r2SCAN gives tin at the (11-23)[1-100] symmetric tilt grain boundary in hcp ruthenium (Ru-site substitution at the loosest site, GB area per solute 0.83 nm²) (remark: this method missed its lab check) a segregation energy relative to a substitutional site in bulk Ru (negative = favorable segregation) of -1.34 eV.